Simulation summary

Compound, Space group, Case, Functional, Remark, Result
Pt4Si, P4/nmm, -, r²SCAN+D3(BJ), -, volume per atom 15 Å^3/atom
Ti5As2S, Pbam, "(100) surface, 10.2 Å film", HSE, doubtful: it includes the strain energy of another functional's geometry, γ_surf 2.0 J m⁻²
Mg2SeI2, -, "neutral Se vacancy in a sheet, 35-atom cell", r²SCAN, -, vertical distance between the top and bottom atoms 6.542 angstrom; average outward relaxation of the first-neighbor shell around the defect -0.072 angstrom; maximum atomic displacement in the host lattice 0.096 angstrom
AgCuTi2Zr2, P4mm, -, DFT-LDA, -, volume per atom 17 Å^3/atom
Ti5Se4, I4/m, "Sn substituting for Ti (7-fold site), 1 in 15", MACE-MPA-0 (machine-learned potential), -, energy of substitution 2.5 eV
Al3CuNiPt, P3m1, "point defect Cd_{Cu}, 1 in every 6 substituted", GGA-PBEsol, -, electronic DOS in a window of about ±0.4 eV centered on the Fermi energy 0.274 states/eV per atom
ScNi6P4, P-6m2, -, PBEsol+DMFT, -, highest long-lived on-site d-electron moment in the paramagnetic (PM) phase 0.043 Bohr magnetons; largest instantaneous d-shell magnetic moment 1.004 Bohr magnetons
P2W, Cmc21, "point defect Mg_{W}, 1 in every 12 substituted", r²SCAN+SOC, doubtful: it includes the strain energy of another functional's geometry, energy of substitution 1.5 eV